| compound | symmetry | case | theory | remark | result | observed |
|---|---|---|---|---|---|---|
| CaMnF₄ | I4/mcm | - | PBE | without LO-TO splitting | highest optical phonon frequency at Γ 424 cm-1 | - |
| LaRh₃ | R3̄m | at 9 GPa | PBEsol | - | calculated band gap 0.00 eV | LaRh3 (phase not stated) at ambient pressure: band gap = 0 eV (a metal, no gap) |